Calculated properties

formula & case & method & remark & result \\
\hline
gas-phase dissociative electron attachment e⁻ + IrCp(CO)(OH2) → Ir(CO)(OH2)⁻ + Cp & - & ωB97M-V//ωB97X-D3(BJ) & not checked against measurements & thermodynamic threshold (T = 0 K) 2.23 eV \\
Cl-adsorbed Ir(111) (θ = 3.9 Cl/nm², initially adsorbate-free surface) & reaction Cl(g) → Cl(surface), 0.76 nm² cell & rev-vdW-DF2//r2SCAN+rVV10 & r2SCAN+rVV10 missed its lab check & mean energy of reaction for building up this coverage from zero -3.12 eV \\
amorphous HfO$_2$ bearing 6.7 OH groups per square nanometer & Hf atom (in C11H24HfN3; bonded to 3 N and 5 C, and to 2 O of the surface) of reacted HfCp(NMe2)3 (split into C9H17HfN2 (on O) and C2H7N (with H from the slab, with no bond to the surface)), coverage 0.84 per nm² & r2SCAN ΔSCF on r2SCAN+rVV10 geometries & its lab check passed, but had no case like this; one small patch, and a learned potential made the glass; its calibration, in a metal, may not carry over; other products may be lower; less sure for a transition metal in a compound & E$_B$(Hf 4f7/2) (adsorbate-free surface E$_{vac}$ = 0, calibrated to one experimental line) 19.95 eV \\
one Cu atom on a free-standing graphene membrane with a H-terminated nanopore made by removing one six-membered ring, with 6 rim atoms bearing one H each & - & rev-vdW-DF2 on r2SCAN+rVV10 geometries & the same calculation in r2SCAN+rVV10 missed its lab check; the top is a crossing of two electronic states & relative energy of the permeation transition state (reference: isolated atom) 0.32 eV; ΔE$_{TS}$ for passing through the sheet (ref. adatom on pristine sheet) 0.71 eV \\
CCHCHCHCCC* fragmentation step giving CCHCHCHC* + C2* on a CoAl(110) slab with an Al/Co mixed termination & - & optB88-vdW//rev-vdW-DF2 & the same calculation in rev-vdW-DF2 missed its lab check & forward activation barrier from the adsorbed reactant 0.34 eV \\
gaseous Sn(NMe2)4⁻ & doublet, anion of: tetrakis(dimethylamido)tin (TDMASn) & ωB97X-D3(BJ) & - & q$_{Hirshfeld}$(Sn) 0.46 e; lowest Hirshfeld group charge among the N(CH3)2 ligands -0.37 e; most positive Hirshfeld partial charge on a single N(CH3)2 ligand -0.34 e; Hirshfeld spin density on Sn 0.42; minimum Hirshfeld fragment spin population ρ$_s$ among the NMe₂ ligands 0.02; maximum integrated Hirshfeld spin density on one dimethylamino group 0.27 \\
interstitial oxygen in amorphous In$_2$O$_3$ & at a site where it rests at charge 0 as a peroxide ion, with O bonded to In at 2.12 Å, In at 2.20 Å, and O bonded to In at 2.17 Å, In at 2.21 Å & r²SCAN & a learned potential made the glass; not checked against measurements, and a related check on crystals missed; one site in one model & E(0/2−) - E$_{VBM}$ 0.87 eV \\
reaction Ni(Me-amd)2* → Ni(CH3NC(CH3)NCH2)(Me-amd)* + H* on Ni-terminated δ-Ni2Si(100) (axes b < a < c) & Me-amd: N,N'-dimethylacetamidinate & RPBE//rev-vdW-DF2 & this method puts whole depositions too far uphill & energy of reaction with all species adsorbed separately 0.19 eV \\